Calculations on Ge<sub>Ga</sub> (6-fold site) in InGa<sub>3</sub>Al<sub>2</sub>Sb<sub>6</sub> [P2] (1 in 12) with DFT-PBEsol yield an energy of substitution of 0.4 eV.
With rVV10, we obtain for As<sub>Te</sub> (site 2 of 3) in Zr<sub>2</sub>Ti<sub>2</sub>Se<sub>5</sub>Te<sub>3</sub> [P1] (1 in 9) an energy of substitution of 0.8 eV.
Calculations on Fe<sub>Rh</sub> (site 1 of 4) in Rh<sub>8</sub>Pt<sub>3</sub> [C2/m] (1 in 24) with optPBE-vdW (remark: doubtful: it includes the strain energy of another functional's geometry) yield an energy of substitution of -0.4 eV.
With DFT (LDA), we obtain for Pt<sub>Cu</sub> in Pd<sub>5</sub>CuIn<sub>2</sub> [Pbam] (1 in 4) (remark: doubtful: it includes the strain energy of another functional's geometry) an energy of substitution of 0.1 eV.
Calculations on B<sub>Ga</sub> in In<sub>3</sub>GaAs<sub>4</sub> [Amm2] (1 in 4) with r2SCAN+D3(BJ)-ATM yield an energy of substitution of 2.1 eV.
Calculations on Cu<sub>Zn</sub> in La<sub>6</sub>CoZn<sub>2</sub> [P-62m] (1 in 6) with OFR2 (remark: doubtful: it includes the strain energy of another functional's geometry) yield an energy of substitution of 0.4 eV.
With DFT (r2SCAN), we obtain for Ge<sub>Al</sub> in Sc<sub>6</sub>Al<sub>2</sub>CN [I4/mmm] (1 in 6) an energy of substitution of -0.7 eV.
With optPBE-vdW, we obtain for Ga substituting for Al in Heusler NbCo2Al [Fm-3m] (1 in 8) (remark: doubtful: it includes the strain energy of another functional's geometry) an energy of substitution of 0.5 eV.
With rVV10, we obtain for Cd<sub>Ag</sub> in AgS<sub>2</sub> [Fmmm] (1 in 10) an energy of substitution of -0.2 eV.
Calculations on Ru<sub>Ta</sub> (site 1 of 3) in 4Ha-TaSe<sub>2</sub> (1 in 16) with optB88-vdW (remark: doubtful: it includes the strain energy of another functional's geometry) yield an energy of substitution of 0.9 eV.
With optB88-vdW, we obtain for Bi substituting for Ge (site 8 of 12) in SnGe6Si [P3m1] (1 in 36) (remark: doubtful: it includes the strain energy of another functional's geometry) an energy of substitution of 1.1 eV.
Calculations on Au<sub>Mo</sub> in MoP [P3m1] (1 in 18) with DFT (r2SCAN) (remark: doubtful) yield an energy of substitution of 3.7 eV.
With DFT (r2SCAN), we obtain for Sb<sub>P</sub> (site 2 of 3) in In<sub>6</sub>P<sub>5</sub>As [P-4m2] (1 in 10) an energy of substitution of 0.6 eV.
Calculations on Ag substituting for Zn (site 1 of 5) in IrZn15 [P-6m2] (1 in 45) with r2SCAN+SOC (remark: doubtful: it includes the strain energy of another functional's geometry) yield an energy of substitution of 0.0 eV.
Calculations on B<sub>C</sub> (site 2 of 2) in 4H-SiC (1 in 16) with rSCAN (remark: doubtful) yield an energy of substitution of 2.4 eV.
Calculations on Pt<sub>Ti</sub> in B11 TiAu (1 in 16) with PET-OMat-S (machine-learned potential) yield an energy of substitution of 0.3 eV.
Calculations on Fe<sub>Cu</sub> in L12 AuCu<sub>3</sub> (1 in 24) with r2SCAN+rVV10 (remark: doubtful: it includes the strain energy of another functional's geometry) yield an energy of substitution of 0.6 eV.
Calculations on Ag substituting for Ru in Mo2Ru3Ni3 [P-6m2] (1 in 9) with PET-OMAD-S (machine-learned potential) yield an energy of substitution of 1.4 eV.
With r2SCAN+rVV10, we obtain for Mn<sub>Cr</sub> in FrCrN<sub>2</sub> [Fd-3m] (1 in 8) an energy of substitution of 0.8 eV.
Calculations on Sn<sub>Pb</sub> in PbBiO<sub>2</sub>F [P2<sub>1</sub>/m] (1 in 6) with SevenNet-0 (machine-learned potential) yield an energy of substitution of -0.3 eV.
With PET-MAD-S 1.6 (machine-learned potential), we obtain for Sr<sub>Sc</sub> in ScCuZrSe<sub>4</sub> [Imma] (1 in 4) an energy of substitution of 1.1 eV.
With r2SCAN+SOC, we obtain for Al<sub>Cd</sub> in CdHg<sub>2</sub>Zn<sub>2</sub>S<sub>5</sub> [R3m] (1 in 4) an energy of substitution of -0.5 eV.
With DFT-PBEsol, we obtain for Sb<sub>Ti</sub> in Ti<sub>2</sub>Ag [I4/mmm] (1 in 18) an energy of substitution of -0.6 eV.
With SevenNet-l3i5 (machine-learned potential), we obtain for B<sub>C</sub> (site 1 of 4) in Ge<sub>11</sub>SiC<sub>4</sub> [Pm] (1 in 8) (remark: doubtful: it relaxed to a cell whose proportions differ from the given one's by over 8%) an energy of substitution of -0.5 eV.
Calculations on Ta substituting for Zr in ZrV2Ga4 [I4/mmm] (1 in 4) with MACE-MPA-0 (machine-learned potential) yield an energy of substitution of 1.5 eV.
Calculations on Sc<sub>Nb</sub> (next to 2 Al, 6 Mo and 6 Nb) in Nb<sub>6</sub>Mo<sub>5</sub>Al [C2/m] (1 in 12) with vdW-DF-cx (remark: doubtful: it includes the strain energy of another functional's geometry) yield an energy of substitution of 0.4 eV.
With DFT-PBEsol, we obtain for Zn<sub>Ga</sub> (site 1 of 4) in Ga<sub>4</sub>N<sub>2</sub>PAs [Pm] (1 in 16) an energy of substitution of 0.3 eV.
Calculations on Pb<sub>Ru</sub> in Ba<sub>3</sub>ZrRu<sub>2</sub>O<sub>9</sub> [P6<sub>3</sub>/mmc] (1 in 4) with revTPSS (remark: doubtful: it includes the strain energy of another functional's geometry) yield an energy of substitution of 1.4 eV.
With r2SCAN+SOC, we obtain for Pb<sub>Mo</sub> in A15 Mo<sub>3</sub>Al (1 in 24) (remark: doubtful: it includes the strain energy of another functional's geometry) an energy of substitution of 3.9 eV.
With mBEEF, we obtain for Ni<sub>Sb</sub> (next to 3 Se and 3 Te) in Sb<sub>2</sub>Se<sub>2</sub>Te [R3m] (1 in 14) (remark: doubtful: it includes the strain energy of another functional's geometry) an energy of substitution of 0.5 eV.
Calculations on Zr<sub>Ta</sub> (next to 8 Co and 4 Ru) in Ta<sub>2</sub>Ru<sub>3</sub>Co<sub>3</sub> [P-4m2] (1 in 8) with r2SCAN+rVV10 yield an energy of substitution of 0.4 eV.
With vdW-DF-C09, we obtain for Hf<sub>Sn</sub> in Ti<sub>3</sub>Sn [Pm-3m] (1 in 8) (remark: doubtful: it includes the strain energy of another functional's geometry) an energy of substitution of 1.4 eV.